Simulation summary

Y2Sc3Ni2 (C2/m, No. 12) by r2SCAN → mean Y Bader volume 21.9 Å^3, mean Sc Bader volume 17.1 Å^3, mean Ni Bader volume 30.1 Å^3
CsB7O10(OH)2 (C2/c, No. 15) by r2SCAN → mean Cs Bader volume 36.3 Å^3, mean H Bader volume 2.0 Å^3, mean B Bader volume 1.5 Å^3, mean O Bader volume 17.0 Å^3
barium calcium tantalate (P-3m1, No. 164) by r2SCAN → mean Ba Bader volume 22.7 Å^3, mean Ca Bader volume 10.7 Å^3, mean Ta Bader volume 9.0 Å^3, mean O Bader volume 13.8 Å^3
C28H28N2O4 (P-1, No. 2) by r2SCAN+rVV10 → mean C Bader volume 9.7 Å^3, mean H Bader volume 6.3 Å^3, mean O Bader volume 14.7 Å^3, mean N Bader volume 12.8 Å^3
Ti3MoGa (Cmcm, No. 63) by r2SCAN → mean Ti Bader volume 12.4 Å^3, mean Mo Bader volume 22.4 Å^3, mean Ga Bader volume 19.3 Å^3
Cs2RbPu3F12 (R-3m, No. 166) by r2SCAN+U → mean Cs Bader volume 41.5 Å^3, mean Rb Bader volume 27.7 Å^3, mean Pu Bader volume 19.6 Å^3, mean F Bader volume 19.7 Å^3
ZnInAlS4 (I-4, No. 82) by r2SCAN → mean Zn Bader volume 13.2 Å^3, mean In Bader volume 18.5 Å^3, mean Al Bader volume 5.3 Å^3, mean S Bader volume 30.0 Å^3
Ac2H4Se (R-3m, No. 166) by r2SCAN → mean Ac Bader volume 23.9 Å^3, mean H Bader volume 10.3 Å^3, mean Se Bader volume 33.1 Å^3
Pd6ScO8 (Fm-3m, No. 225) by r2SCAN → mean Pd Bader volume 19.5 Å^3, mean Sc Bader volume 8.4 Å^3, mean O Bader volume 10.5 Å^3
Cs3SrV2F9 (P-3m1) by r2SCAN+U → mean Cs Bader volume 30.8 Å^3, mean Sr Bader volume 16.1 Å^3, mean V Bader volume 10.5 Å^3, mean F Bader volume 14.5 Å^3
Y4Ni2InSn4 (C2/m, No. 12) by r2SCAN → mean Y Bader volume 17.3 Å^3, mean Ni Bader volume 17.5 Å^3, mean In Bader volume 31.7 Å^3, mean Sn Bader volume 29.6 Å^3
Zr2RuAl3 (P63/mmc) by r2SCAN → mean Zr Bader volume 16.1 Å^3, mean Ru Bader volume 31.4 Å^3, mean Al Bader volume 13.0 Å^3
Ti2CuZn3 (Pmm2, No. 25) by r2SCAN → mean Ti Bader volume 11.4 Å^3, mean Cu Bader volume 15.8 Å^3, mean Zn Bader volume 16.2 Å^3
Ba3SrIrO6 (R-3c, No. 167) by r2SCAN → mean Ba Bader volume 23.6 Å^3, mean Sr Bader volume 16.8 Å^3, mean Ir Bader volume 12.2 Å^3, mean O Bader volume 14.1 Å^3
AcRe2O8Br (C2/m, No. 12) by r2SCAN → mean Ac Bader volume 22.7 Å^3, mean Re Bader volume 12.4 Å^3, mean O Bader volume 19.5 Å^3, mean Br Bader volume 42.0 Å^3
CsScP2Se3S4 (C2, No. 5) by r2SCAN+rVV10 → mean Cs Bader volume 38.0 Å^3, mean Sc Bader volume 10.5 Å^3, mean P Bader volume 12.1 Å^3, mean Se Bader volume 32.8 Å^3, mean S Bader volume 32.1 Å^3
Sc3Cu6Ga5 (Immm, No. 71) by r2SCAN → mean Sc Bader volume 11.5 Å^3, mean Cu Bader volume 15.0 Å^3, mean Ga Bader volume 17.4 Å^3
Zr6RhAu5 (C2/m, No. 12) by r2SCAN → mean Zr Bader volume 14.7 Å^3, mean Rh Bader volume 22.7 Å^3, mean Au Bader volume 24.4 Å^3
LaTa4N6 (Cmcm, No. 63) by r2SCAN → mean La Bader volume 16.5 Å^3, mean Ta Bader volume 10.7 Å^3, mean N Bader volume 11.6 Å^3
Hf2ZrCo2Pd2As4 (Pm) by r2SCAN → mean Hf Bader volume 13.8 Å^3, mean Zr Bader volume 13.5 Å^3, mean Co Bader volume 12.6 Å^3, mean Pd Bader volume 18.5 Å^3, mean As Bader volume 20.5 Å^3
SrCa2YS4 (P2/m, No. 10) by r2SCAN → mean Sr Bader volume 17.7 Å^3, mean Ca Bader volume 13.5 Å^3, mean Y Bader volume 15.8 Å^3, mean S Bader volume 31.7 Å^3
Ba2Mg2Zn15 (R-3m, No. 166) by r2SCAN → mean Ba Bader volume 25.5 Å^3, mean Mg Bader volume 6.6 Å^3, mean Zn Bader volume 18.7 Å^3
SrLaCuSi3 (Fmmm, No. 69) by r2SCAN → mean Sr Bader volume 18.7 Å^3, mean La Bader volume 23.4 Å^3, mean Cu Bader volume 19.3 Å^3, mean Si Bader volume 23.3 Å^3
Ti2Mn3Sb2 (R3m, No. 160) by r2SCAN → mean Ti Bader volume 12.7 Å^3, mean Mn Bader volume 14.5 Å^3, mean Sb Bader volume 27.2 Å^3
Zr4InSnC2 (P-6m2, No. 187) by r2SCAN → mean Zr Bader volume 14.4 Å^3, mean In Bader volume 29.4 Å^3, mean Sn Bader volume 28.9 Å^3, mean C Bader volume 15.0 Å^3
MgNb2Rh3Sb3 (Cc, No. 9) by r2SCAN → mean Mg Bader volume 6.0 Å^3, mean Nb Bader volume 15.3 Å^3, mean Rh Bader volume 21.6 Å^3, mean Sb Bader volume 25.3 Å^3
La2AlCrO6 (C2/m, No. 12) by r2SCAN+U → mean La Bader volume 16.9 Å^3, mean Al Bader volume 3.1 Å^3, mean Cr Bader volume 7.3 Å^3, mean O Bader volume 11.5 Å^3
Rb2Sb4O11 (C2/m) by r2SCAN → mean Rb Bader volume 27.2 Å^3, mean Sb Bader volume 9.1 Å^3, mean O Bader volume 15.4 Å^3
Mn2Sb3O6Cl (P2/c, No. 13) by r2SCAN+U+rVV10 → mean Mn Bader volume 10.6 Å^3, mean Sb Bader volume 22.5 Å^3, mean O Bader volume 14.0 Å^3, mean Cl Bader volume 26.9 Å^3
orthorhombic cobalt diantimonide by r2SCAN → mean Co Bader volume 13.3 Å^3, mean Sb Bader volume 23.5 Å^3
Y2NiIr4Ga3 (P-4m2, No. 115) by r2SCAN → mean Y Bader volume 14.9 Å^3, mean Ni Bader volume 13.1 Å^3, mean Ir Bader volume 23.0 Å^3, mean Ga Bader volume 13.0 Å^3
Sr6PN2Cl3 (C2/m, No. 12) by r2SCAN+rVV10 → mean Sr Bader volume 19.3 Å^3, mean P Bader volume 38.1 Å^3, mean N Bader volume 23.2 Å^3, mean Cl Bader volume 33.0 Å^3